Q: What does DFT-PBEsol give for Ca3ZnSe4 in Pm-3m, #221?
A: The enthalpy of formation is -1.55 eV/atom.

Task: estimate the non-SCC DFTB (tight binding) result for SiO2 in P6222 (-1% biaxial strain in the (10-10) plane).
Answer: strain energy E_s 1.765 meV atom⁻¹ and half-trace of the in-plane stress tensor (compression negative) -2.180 GPa

Task: estimate the SCAN result for CSi3 in P21/m, #11.
Answer: density of states N(E) averaged over approximately E_F ± 0.4 eV 0.151 states/eV per atom

Q: What does DFT (LDA) give for FePd2Pt in Pmmm, #47?
A: The magnetization M is 0.96 μB per atom.